ordered Sn0.5Ge0.25Si0.25 (P3m1, No. 156) by PET-MAD-S 1.6 (machine-learned potential) => shear modulus (Hill average) 25.47 GPa, Young's modulus (Hill average) 65.78 GPa, elastic constant C11 85.48 GPa, elastic constant C12 36.05 GPa, elastic constant C13 30.85 GPa, elastic constant C33 108.0 GPa
BAl3Sb4 (R3m, No. 160), P = 1.5 GPa by r²SCAN => change in volume -2.347 %
SrPb2SiCl2 (Immm, No. 71) by optB88-vdW (remark: without LO-TO splitting) => highest zone-center phonon frequency 249 cm⁻¹
Rb2TiCl4Br2 (I4/mmm, No. 139) by GGA-PBEsol => formation energy -1.81 eV per atom
Ti3Ir2NiGa2Al (Amm2) by r²SCAN => density of states within about 0.2 eV of the Fermi level 0.227 states/eV per atom
MnS (I-4m2) by SCAN+rVV10 => net magnetic moment 0.00 μB per atom
Mg4SSe2Te (R3m, No. 160) by r²SCAN => lowest optical phonon at the zone centre (negative if imaginary) 36.25 cm⁻¹
AgCuIn2Te4 (I-4), at 4 GPa by HSE => calculated band gap 1.20 eV